We ran HSE06 on a (110) slab of half-Heusler HfPtPb (4.5 Å thick layer) (remark: doubtful: it includes the strain energy of another functional's geometry) and found that its surface energy per unit area is 1.4 J/m^2.

When B8As3P5 (Cm) is calculated with r2SCAN+D4 (remark: doubtful: it includes the strain energy of another functional's geometry), the mixing energy relative to BP and BAs in the P63mc structure is 9.643 meV atom⁻¹.

When zinc incorporated on the nickel sublattice ($\mathrm{Zn_{Ni}}$) in Ir$_7$Ni (Fm$\bar{3}$m, no. 225) (1 out of 4) is calculated with r2SCAN, the electronic DOS in a window of about ±0.4 eV centered on the Fermi energy is 0.869 states/eV per atom, the spin polarization ratio near the Fermi energy is -14.70 %, the total spin magnetic moment of the cell is 8.158 Bohr magnetons and the highest spin moment of any atom is 1.165 Bohr magnetons.

When KHfO3 (C2/m) is calculated with PBEsol, the E$_{form}$ is -2.6 eV/atom.

When a (001) slab of Zr$_4$Al (I4/m, no. 87) (4.2 Å thick layer) is calculated with PBEsol, the surface energy per unit area is 1.6 J/m^2.

When a sheet of TeO$_3$ (tellurium(VI) oxide) (C2/m, no. 12) (2L) is calculated with N12-SX, the conduction band minimum below the vacuum level is 6.1 eV.

When a (100) film of MgAg$_2$Cu (t$_{film}$ ≈ 10 Å, surface ∥ parent {110}_tet, Cd replacing the outermost Ag) is calculated with HSE12s+SOC, the electronic DOS in a window of about ±0.2 eV centered on the Fermi energy is 0.254 states/eV per atom.

When the (10-10) surface of Ta2PtAl3 (P63/mmc) (13.4 Å film) is calculated with SOGGA, the electronic DOS in a window of about ±0.2 eV centered on the Fermi energy is 0.505 states/eV per atom.

When thallium incorporated on the aluminum sublattice ($\mathrm{Tl_{Al}}$) (site 2 of 3) in La$_2$PtCu$_3$Al$_4$ (P$\bar{4}$m2, no. 115) (1 out of 16) is calculated with r2SCAN+SOC, the electronic DOS in a window of about ±0.4 eV centered on the Fermi energy is 0.590 states/eV per atom.

When TiNbMnRu (P4mm, no. 99) is calculated with PBEsol, the electronic DOS in a window of about ±0.4 eV centered on the Fermi energy is 0.410 states/eV per atom.

We ran r2SCAN on a neutral zinc vacancy defect ($\mathrm{v_{Zn}}$) (next to 3 Sc and 6 Zn) in ScZn$_2$ (P$\bar{6}$2m, no. 189) (supercell size: 27 atoms) and found that its average outward displacement of the defect's nearest neighbors is -0.079 Å and its largest displacement magnitude among host-lattice atoms is 0.099 Å.

We ran rVV10 on a (10$\bar{1}$0) slab of U$_4$ReOsAl$_6$ (P$\bar{3}$m1, no. 164) (13.6 Å thick layer) (remark: doubtful: it includes the strain energy of another functional's geometry) and found that its surface energy per unit area is 1.9 J/m^2.

We ran r2SCAN on a (001) slab of SrIn$_2$I$_4$ (C2/m, no. 12) (16.4 Å thick layer) and found that its VBM depth below vacuum is 5.7 eV.

We ran HSE06 on MnPd$_4$Cu$_3$Ni (Fmm2, no. 42) and found that its magnetization M is 0.6 Bohr magnetons per atom.

We ran PET-OMat-S (machine-learned potential) on Sb substituting for As (site 5 of 6) in Ga5BAs6 (P1) (1 in 24) and found that its substitution energy is 0.0 eV.

When InAl$_2$P$_2$As (Cm, no. 8) is calculated with LDA (remark: doubtful), the electron effective mass is 0.33 m₀.

We ran r2SCAN+D3(BJ) on a neutral selenium vacancy defect ($\mathrm{v_{Se}}$) in NbMoS$_2$Se$_2$ (P$\bar{6}$m2, no. 187) (supercell size: 24 atoms) and found that its average outward displacement of the defect's nearest neighbors is -0.043 Å.

When a (100) film of CaCo$_2$P$_2$ (~8 Å thick, indexed on the ordered crystal's axes, outermost Ca replaced by Ba) is calculated with PBEsol, the electronic DOS in a window of about ±0.2 eV centered on the Fermi energy is 0.765 states/eV per atom.

We ran HSE06 on gallium incorporated on the silicon sublattice ($\mathrm{Ga_{Si}}$) in β-distrontium silicate (1 out of 4) and found that its calculated widest gap in the density of states around E$_F$ is 3.572 eV, its calculated energy gap between occupied and unoccupied states is 2.193 eV, its total spin magnetic moment of the cell is 1 Bohr magnetons and its highest spin moment of any atom is 0.550 Bohr magnetons.

We ran HSE06 on a (10$\bar{1}$0) slab of Ba$_2$Al (P$\bar{6}$2m, no. 189) (22.7 Å thick layer) and found that its work function is 2.0 eV.

We ran HSE06 on a (100) slab of NbRhNi (Amm2, no. 38) (5.8 Å thick layer) and found that its calculated E$_{gap}$ is 0.0 eV.

We ran HSE06 on a (100) slab of BaSr$_3$Sb$_2$O (I4mm, no. 107) (5.0 Å thick layer) and found that its calculated E$_{gap}$ is 1.1 eV.

We ran r2SCAN on a (11$\bar{2}$0) slab of GaAl$_3$N$_2$P$_2$ (P3m1, no. 156) (3.5 Å thick layer) and found that its surface energy per unit area is 0.5 J/m^2.

We ran r2SCAN on ruthenium incorporated on the zirconium sublattice ($\mathrm{Ru_{Zr}}$) (site 1 of 4) in Zr$_5$Te$_6$ (P$\bar{3}$m1, no. 164) (1 out of 15) and found that its electronic DOS in a window of about ±0.4 eV centered on the Fermi energy is 0.635 states/eV per atom.